Simulation summary

* AgAu3Si [No. 38]: r²SCAN computed band gap 0.00 eV
* Sc2CuAl [No. 38]: r²SCAN computed band gap 0.00 eV
* Li3Mn2PuSe6 [No. 12]: r²SCAN computed band gap 0.00 eV
* Cu3OF5 [No. 2]: HSE06 computed band gap 0.07 eV
* RbCdPO4 [No. 11]: HSE06 computed band gap 4.82 eV
* CrPd15Cu4 [No. 123]: r²SCAN computed band gap 0.00 eV
* Li2MgNpSe4 [No. 10]: HSE06 computed band gap 1.92 eV
* C4H3N3O4Zn [No. 29]: HSE06 computed band gap 3.35 eV
* Ba3SrTa2O9 [No. 194]: HSE06 computed band gap 5.49 eV
* BiIn4SnS8 [No. 160]: r²SCAN+rVV10 computed band gap 0.00 eV
* Tl2MoCl2F4 [No. 12]: HSE06 computed band gap 2.46 eV
* Ce2YTiN5 [No. 36]: HSE06 computed band gap 2.26 eV
* Tl2HfCl4F2 [No. 12]: HSE06 computed band gap 4.95 eV
* BaZrWO6 [No. 163]: HSE06 computed band gap 4.91 eV
* LiSn2SbTe4 [No. 10]: HSE06 computed band gap 0.00 eV
* Gd2RuOsP2O2 [No. 115]: HSE06 computed band gap 0.00 eV
* Ni2IrS4 [No. 74]: HSE06 computed band gap 0.00 eV
* Zn2Fe(PO4)2·4H2O [No. 14]: HSE06 computed band gap 3.68 eV
* Y5Sn3Ge [P63/mcm]: r²SCAN computed band gap 0.00 eV
* Mg2Pt3O8 [No. 166]: r²SCAN computed band gap 2.16 eV
* Te2BrCl [No. 12]: HSE06 computed band gap 1.44 eV
* KNa2AsO4 [No. 121]: HSE06 computed band gap 5.54 eV
* Y2Ti2O7 [No. 4]: r²SCAN computed band gap 3.54 eV
* Ag2CdSnSeS3 [No. 8]: HSE06 computed band gap 1.13 eV
* CsRbMgBr4 [No. 11]: HSE06 computed band gap 5.35 eV
* Ta4Pd3Se12 [No. 12]: r²SCAN+rVV10 computed band gap 0.00 eV
* YCrTaO6 [P-31c]: HSE06 computed band gap 2.23 eV
* C10H18Cl3EuN2O5 [P-1]: HSE06 computed band gap 2.05 eV
* ZnBeO2 [No. 122]: GW (G₀W₀@r²SCAN) computed band gap 5.48 eV
* Ba2CeInS5 [Cmc21]: HSE06 computed band gap 2.28 eV
* Sc3Cu3Ge2Si [No. 189]: HSE06 computed band gap 0.00 eV
* Na2InCrSe4 [No. 10]: HSE06 computed band gap 1.63 eV